Q: What does r²SCAN+rVV10 give for hexagonal MoSe2(0001)/orthorhombic LaGaO3(110)?
A: The work per unit area to separate the interface into two free surfaces is 0.38 J m⁻², the minimum distance across the interface d_min is 3.16 Å and the dipole potential step across the interface is 0.04 eV.

Task: estimate the r²SCAN+rVV10 result for rock-salt GdSb(100)/tetragonal ZrSiSe(001).
Answer: work per unit area to separate the interface into two free surfaces 0.47 J m⁻², minimum distance across the interface d_min 3.00 Å and contact potential difference Φ(GdSb) − Φ(ZrSiSe) -0.78 eV